Computed values

When Al4 Ta11 [P2/m, no. 10] is calculated with r2SCAN, the ΔE_H* (r2SCAN) is -1.24 eV.
We ran r2SCAN on α-Nb₂C(011) surface [Pnma, no. 62] and found that its ΔE_H* (r2SCAN) is -1.29 eV, its ΔE_S* (r2SCAN) is -3.44 eV and its E_ads(H) − E_ads(S) (r2SCAN) is 2.15 eV.
We ran r2SCAN on the (103) surface of LaNi2Al5 [Immm] and found that its ΔE_H* (r2SCAN) is -0.59 eV, its ΔE_S* (r2SCAN) is -2.32 eV and its E_ads(H) − E_ads(S) (r2SCAN) is 1.74 eV.
When Cu1 Ni1 Zr2(10-1) surface [P2₁/m, no. 11] is calculated with r2SCAN, the ΔE_H* (r2SCAN) is -0.77 eV, the ΔE_N* (r2SCAN) is -2.21 eV and the E_ads(H) − E_ads(N) (r2SCAN) is 1.44 eV.
When Cu2 O2 Tl1(110) surface [Imma, no. 74] is calculated with r2SCAN, the ΔE_H* (r2SCAN) is -0.81 eV, the ΔE_S* (r2SCAN) is 0.40 eV and the E_ads(H) − E_ads(S) (r2SCAN) is -1.21 eV.
We ran r2SCAN on Ga5 Ta6(10-11) surface [P6₃/mmc, no. 194] and found that its ΔE_H* (r2SCAN) is -1.11 eV, its energy of adsorption of OH (r²SCAN meta-GGA) is -2.16 eV and its r2SCAN adsorption energy of H relative to that of OH is 1.05 eV.
When Mo1 Pt5(010) surface [Cmmm, no. 65] is calculated with r2SCAN, the ΔE_H* (r2SCAN) is -0.49 eV, the energy of adsorption of CO (r²SCAN meta-GGA) is -1.759 eV and the r2SCAN adsorption energy of H relative to that of CO is 1.27 eV.
We ran r2SCAN on Ba1 Pd2 Sb1(101) surface [Pnma, no. 62] and found that its ΔE_H* (r2SCAN) is -0.75 eV, its energy of adsorption of CO (r²SCAN meta-GGA) is -1.833 eV and its r2SCAN adsorption energy of H relative to that of CO is 1.09 eV.
We ran r2SCAN on TaRhSi [Pnma] and found that its ΔE_H* (r2SCAN) is -0.88 eV and its r2SCAN adsorption energy of H relative to that of OH is 0.69 eV.
When Ga1 Gd1 Mg1(11-21) surface [P-62m, no. 189] is calculated with r2SCAN, the ΔE_H* (r2SCAN) is -0.97 eV, the ΔE_N* (r2SCAN) is -1.60 eV and the E_ads(H) − E_ads(N) (r2SCAN) is 0.63 eV.
When the (21-31) surface of V3AsTe3 [P63/m] is calculated with r2SCAN, the ΔE_H* (r2SCAN) is -0.22 eV, the ΔE_S* (r2SCAN) is -1.18 eV and the E_ads(H) − E_ads(S) (r2SCAN) is 0.96 eV.
When Al2 N1 Ta3 [P4₁32, no. 213] is calculated with r2SCAN, the ΔE_H* (r2SCAN) is -1.38 eV.